crystal & space group & functional & direct absorption onset at α = 1 μm⁻¹ [eV] & calculated offset of the absorption onset above the band gap [eV] & direct absorption onset at α = 10 μm⁻¹ [eV] & optical absorption coefficient for vertical transitions at a wavelength of 589 nm [per μm] & ideal solar cell efficiency η (thickness L = 0.5 μm, direct absorption) [%] \\
\hline
Ba$_{3}$La$_{2}$MoO$_{9}$ & P$\bar{3}$m1 & r²SCAN shifted to the HSE06 gap & 3.58 & 0.18 & 4.62 & 0.00 & 0.9 \\